Simulation summary

* N vacancy close to the Si<sub>3</sub>N<sub>4</sub>/Al<sub>0.25</sub>Ga<sub>0.75</sub>N interface for the two polar orientations of Al<sub>0.25</sub>Ga<sub>0.75</sub>N, depth 3.7 Å in a-Si<sub>3</sub>N<sub>4</sub> from interface 2 with the N face (000-1) of Al<sub>0.25</sub>Ga<sub>0.75</sub>N, site with 3 Si neighbours: HISS (remark: one site in one model; a metastable level in HSE06; the glass itself may hold the carrier; the same calculation in HSE06 missed its lab check) ε(+2/+1) − E<sub>VBM</sub>, Al<sub>0.25</sub>Ga<sub>0.75</sub>N 0.78 eV
* a Ga dangling bond (backed by three N) with Si in place of the Ga near the interface of SiO2 on the polar faces of Al0.25Ga0.75N, 0.6 Å into the Al0.25Ga0.75N from interface 1, the metal face, (0001), of Al0.25Ga0.75N against SiO2: HISS (remark: one site in one model; a metastable level in HSE06; the defect moves or rebonds away from this site; the same calculation in HSE06 missed its lab check) ε(0/-1) − E<sub>VBM</sub>, Al<sub>0.25</sub>Ga<sub>0.75</sub>N 4.41 eV
* near-interface O vacancy in Al<sub>2</sub>O<sub>3</sub>/Al<sub>0.25</sub>Ga<sub>0.75</sub>N(0001), amorphous Al<sub>2</sub>O<sub>3</sub> on Al<sub>0.25</sub>Ga<sub>0.75</sub>N(000-1) (N face), interface no. 2, 1.1 Å from the interface into the Al<sub>2</sub>O<sub>3</sub>: HSE (remark: one site in one model; one charge is only metastable; the glass itself may hold the carrier; the defect moves or rebonds away from this site; this method missed its lab check) ε(0/-1) − E<sub>VBM</sub>, Al<sub>0.25</sub>Ga<sub>0.75</sub>N 3.99 eV, ε(-1/-2) − E<sub>VBM</sub>, Al<sub>0.25</sub>Ga<sub>0.75</sub>N 4.33 eV